the gas-phase reaction ZnH2 → Zn + H2
functional: transition-state theory on PBE0-D3(BJ)
remark: not checked against measurements
log10 k_uni (s⁻¹) in the high-pressure limit at 200 °C: -20.4
log10 k_uni (s⁻¹) in the high-pressure limit at 300 °C: -14.3
log10 k_uni (s⁻¹) in the high-pressure limit at 400 °C: -10.0

the gas-phase reaction Cu(NEt2) → Cu(NHEt) + C2H4
functional: transition-state theory on CCSD(T)//PBE0-D3(BJ)
remark: not checked against measurements
log10 k_uni (s⁻¹) in the high-pressure limit at 200 °C: -11.5
log10 k_uni (s⁻¹) in the high-pressure limit at 300 °C: -7.1
log10 k_uni (s⁻¹) in the high-pressure limit at 400 °C: -4.0

gas-phase reaction W(NEtMe)5 → WH(NEtMe)4 + MeN=CHMe
functional: transition-state theory on PBE0-D3(BJ)
remark: not checked against measurements
log10 k_uni (s⁻¹) in the high-pressure limit at 200 °C: -0.8
log10 k_uni (s⁻¹) in the high-pressure limit at 300 °C: 1.6
log10 k_uni (s⁻¹) in the high-pressure limit at 400 °C: 3.3

the gas-phase reaction BH2(NEtMe) → BH2(NHMe) + C2H4
functional: transition-state theory on CCSD(T)//PBE0-D3(BJ)
remark: not checked against measurements
log10 k_uni (s⁻¹) in the high-pressure limit at 200 °C: -27.2
log10 k_uni (s⁻¹) in the high-pressure limit at 300 °C: -19.9
log10 k_uni (s⁻¹) in the high-pressure limit at 400 °C: -14.8

the gas-phase reaction Si(NEt2)(OMe)3 → Si(NHEt)(OMe)3 + C2H4
functional: transition-state theory on r2SCAN-D4//PBE0-D3(BJ)
remark: not checked against measurements
log10 k_uni (s⁻¹) in the high-pressure limit at 200 °C: -17.8
log10 k_uni (s⁻¹) in the high-pressure limit at 300 °C: -12.4
log10 k_uni (s⁻¹) in the high-pressure limit at 400 °C: -8.5

gas-phase reaction Zr(nPr)4 → ZrH(nPr)3 + propene
functional: transition-state theory on ωB97M(2)//ωB97M-V
remark: not checked against measurements; the saddle lies below the separated products
log10 k_uni (s⁻¹) in the high-pressure limit at 200 °C: 1.6
log10 k_uni (s⁻¹) in the high-pressure limit at 300 °C: 3.5
log10 k_uni (s⁻¹) in the high-pressure limit at 400 °C: 4.9

the gas-phase reaction HfCl3(NHiPr) → HfCl3(NH2) + propene
functional: transition-state theory on PBE0-D3(BJ)
remark: not checked against measurements
log10 k_uni (s⁻¹) in the high-pressure limit at 200 °C: -17.6
log10 k_uni (s⁻¹) in the high-pressure limit at 300 °C: -12.0
log10 k_uni (s⁻¹) in the high-pressure limit at 400 °C: -8.1

the gas-phase reaction BMe2(iPr) → BHMe2 + propene
functional: transition-state theory on PBE0-D3(BJ)
remark: not checked against measurements; the saddle lies below the separated products
log10 k_uni (s⁻¹) in the high-pressure limit at 200 °C: -2.5
log10 k_uni (s⁻¹) in the high-pressure limit at 300 °C: 0.1
log10 k_uni (s⁻¹) in the high-pressure limit at 400 °C: 1.9

gas-phase reaction SiF3(OiPr) → SiF3(OH) + propene
functional: transition-state theory on ωB97M(2)//PBE0-D3(BJ)
remark: not checked against measurements
log10 k_uni (s⁻¹) in the high-pressure limit at 200 °C: -11.7
log10 k_uni (s⁻¹) in the high-pressure limit at 300 °C: -7.2
log10 k_uni (s⁻¹) in the high-pressure limit at 400 °C: -4.1

gas-phase reaction InMe2(NMe2) → InHMe2 + MeN=CH2
functional: transition-state theory on CCSD(T)//PBE0-D3(BJ)
remark: not checked against measurements
log10 k_uni (s⁻¹) in the high-pressure limit at 200 °C: -2.6
log10 k_uni (s⁻¹) in the high-pressure limit at 300 °C: 0.2
log10 k_uni (s⁻¹) in the high-pressure limit at 400 °C: 2.3

gas-phase reaction AlMe2(iPr) → AlHMe2 + propene
functional: transition-state theory on CCSD(T)//PBE0-D3(BJ)
remark: not checked against measurements
log10 k_uni (s⁻¹) in the high-pressure limit at 200 °C: -2.3
log10 k_uni (s⁻¹) in the high-pressure limit at 300 °C: 0.3
log10 k_uni (s⁻¹) in the high-pressure limit at 400 °C: 2.2

the gas-phase reaction B(NHtBu)3 → B(NH2)(NHtBu)2 + Me2C=CH2
functional: transition-state theory on ωB97M-V//PBE0-D3(BJ)
remark: not checked against measurements
log10 k_uni (s⁻¹) in the high-pressure limit at 200 °C: -18.4
log10 k_uni (s⁻¹) in the high-pressure limit at 300 °C: -12.9
log10 k_uni (s⁻¹) in the high-pressure limit at 400 °C: -9.1

the gas-phase reaction Zn(NMe2)2 → ZnH(NMe2) + MeN=CH2
functional: transition-state theory on ωB97M(2)//PBE0-D3(BJ)
remark: not checked against measurements
log10 k_uni (s⁻¹) in the high-pressure limit at 200 °C: -6.4
log10 k_uni (s⁻¹) in the high-pressure limit at 300 °C: -2.8
log10 k_uni (s⁻¹) in the high-pressure limit at 400 °C: -0.3

gas-phase reaction Zr(NHtBu)4 → Zr(NH2)(NHtBu)3 + Me2C=CH2
functional: transition-state theory on PBE0-D3(BJ)
remark: not checked against measurements
log10 k_uni (s⁻¹) in the high-pressure limit at 200 °C: -16.4
log10 k_uni (s⁻¹) in the high-pressure limit at 300 °C: -11.2
log10 k_uni (s⁻¹) in the high-pressure limit at 400 °C: -7.5

gas-phase reaction Ge(vinyl)4 → GeH(vinyl)3 + C2H2
functional: transition-state theory on r2SCAN-D4//PBE0-D3(BJ)
remark: not checked against measurements; a lower saddle may have been missed
log10 k_uni (s⁻¹) in the high-pressure limit at 200 °C: -23.9
log10 k_uni (s⁻¹) in the high-pressure limit at 300 °C: -17.3
log10 k_uni (s⁻¹) in the high-pressure limit at 400 °C: -12.7

gas-phase reaction SiH3(OSiMe3) → SiH2 + SiMe3(OH)
functional: transition-state theory on r2SCAN-D4//PBE0-D3(BJ)
remark: not checked against measurements; the saddle lies below the separated products
log10 k_uni (s⁻¹) in the high-pressure limit at 200 °C: -22.1
log10 k_uni (s⁻¹) in the high-pressure limit at 300 °C: -15.9
log10 k_uni (s⁻¹) in the high-pressure limit at 400 °C: -11.4